Computed values

- trihafnium tetranitride (space group R-3m): mBEEF energy relative to the I-43d structure -33.39 meV/atom